rubidium iridium silicide (RbIrSi) in P4/nmm | optB86b-vdW | net magnetization 0.00 μB per atom
Mg4Se3S in Pmm2 | r2SCAN+rVV10 | net magnetization 0.00 μB per atom
mercury beryllium sulfide (Hg3BeS4) in I-42m | DFT-HSE06 | net magnetization 0.00 μB per atom
rhombohedral antimony tritelluride in R-3m | r2SCAN+D4 | net magnetization 0.00 μB per atom
NaMnTiTe4 in Pm | DFT-r2SCAN (remark: the magnetic order is undecided) | net magnetization 0.59 μB per atom
iron oxide (Fe4O5) in Cmcm | DFT-r2SCAN (remark: the magnetic order is undecided) | net magnetization 0.49 μB per atom
HfTaB4 in P6/mmm | DFT-r2SCAN | net magnetization 0.00 μB per atom
NbPt5 intermetallic in Cmmm | DFT-r2SCAN | net magnetization 0.00 μB per atom
orthorhombic lanthanum dititanate in Cmc21 | DFT-r2SCAN | net magnetization 0.00 μB per atom
silver antimonide (Ag3Sb) in Pmmn | DFT-r2SCAN | net magnetization 0.00 μB per atom
β-TaON in P21/c | r2SCAN+D4 | net magnetization 0.00 μB per atom
nickel manganese iron sulfide (NiMnFeS4) in Imma | DFT-r2SCAN | net magnetization 0.14 μB per atom
La6BO6N3 in Cmc21 | DFT-r2SCAN | net magnetization 0.00 μB per atom
BaCd intermetallic in Pm-3m | DFT-r2SCAN | net magnetization 0.00 μB per atom
cubic Laves phase HfNi2 | DFT-r2SCAN | net magnetization 0.00 μB per atom
Sm3Co6Sn5 intermetallic in Immm | DFT-PBEsol (remark: 4f moments left out) | net magnetization 0.00 μB per atom
HoTiFe8Co3 intermetallic in Imm2 | DFT-r2SCAN (remark: 4f moments left out) | net magnetization 1.81 μB per atom
α-manganese(II) telluride | DFT-r2SCAN | net magnetization 0.00 μB per atom
Sr3Sc2O5I2 in I4/mmm | HSE06+D3 | net magnetization 0.00 μB per atom
KAuSn intermetallic in I4/mmm | DFT-r2SCAN | net magnetization 0.00 μB per atom
HgIn4As4Se in R3m | r2SCAN+rVV10 | net magnetization 0.00 μB per atom
lead bismuth oxyiodide in I4mm | HSE06+D3 | net magnetization 0.00 μB per atom
Fe3Pd5 intermetallic in Cmmm | DFT-r2SCAN | net magnetization 1.44 μB per atom
samarium gallium oxide (Sm3GaO6) in Cmc21 | DFT-r2SCAN (remark: 4f moments left out) | net magnetization 0.00 μB per atom
sodium manganese iodide (NaMn3I8) in R-3m | r2SCAN+rVV10 | net magnetization 1.17 μB per atom
trigonal strontium digermanide | rev-vdW-DF2 | net magnetization 0.00 μB per atom
Cs12K3Au4 intermetallic in Im-3m | DFT-r2SCAN | net magnetization 0.00 μB per atom
calcium germanide (CaGe3) in I4/mmm | DFT-r2SCAN | net magnetization 0.00 μB per atom
Sc5Pt4Hg intermetallic in R-3m | DFT-r2SCAN | net magnetization 0.00 μB per atom
Sc4MgIn3 intermetallic in Pmma | DFT-r2SCAN | net magnetization 0.00 μB per atom
RhSbS in P213 | r2SCAN+D4 | net magnetization 0.00 μB per atom
LiCa4In3 intermetallic in Im-3m | DFT-r2SCAN | net magnetization 0.00 μB per atom